First-principles data

a-Ge–Sb–Te–Se (13 at.% Ge, 17 at.% Sb, 59 at.% Te and 11 at.% Se); r2SCAN+rVV10 (remark: a learned potential made the glass; this method failed its lab check; its conductivities tend to be low); Allen-Feldman thermal conductivity (600 K): 0.148 W/(m K)
a-ZrO (atomic ratio Zr:O = 33.3:66.7), O_i defect, site-to-site average; HSE06 (remark: this method failed its lab check; a learned potential made the glass); transition level above valence band (0/-2): 1.92 eV; transition level below conduction band (0/-2): 3.29 eV
amorphous Zr62Ni38; r²SCAN (remark: a learned potential made the glass); harmonic heat capacity (500 K): 0.311 J/(g K); harmonic heat capacity (600 K): 0.313 J/(g K)
a-As–S (43 at.% As and 57 at.% S); r2SCAN+rVV10 (remark: a learned potential made the glass); harmonic heat capacity (100 K): 0.278 J/(g K); harmonic heat capacity (150 K): 0.356 J/(g K); harmonic heat capacity (200 K): 0.403 J/(g K); harmonic heat capacity (250 K): 0.431 J/(g K); harmonic heat capacity (300 K): 0.448 J/(g K); harmonic heat capacity (400 K): 0.467 J/(g K)
a-Ge–As–Se (37 at.% Ge, 23 at.% As and 40 at.% Se); r2SCAN+rVV10 (remark: a learned potential made the glass); density: 4.71 g/cm³
a-Hf-Si-Al-O-N (cation ratio Hf:Si:Al = 66:21:13, N/(N+O) = 0.1); r2SCAN with HSE06's shift (remark: a learned potential made the glass); computed Tauc gap: 4.684 eV; refractive index at 633 nm: 2.013
amorphous Si78Y22 oxynitride with 73% N; r2SCAN+rVV10 (remark: a learned potential made the glass); density: 3.57 g/cm³
W–Ni–Si amorphous alloy (58 at.% W, 28 at.% Ni and 14 at.% Si); r²SCAN (remark: a learned potential made the glass); Kubo-Greenwood resistivity at 300 K: 166 μΩ cm